compound; functional; remark; thermodynamic threshold energy at 0 K [eV]
the gas-phase dissociative ionization e⁻ + SnF(OH)3 → Sn(OH)3⁺ + F + 2 e⁻; PBE0-D3(BJ)//ωB97X-D3(BJ); not checked against measurements; 12.71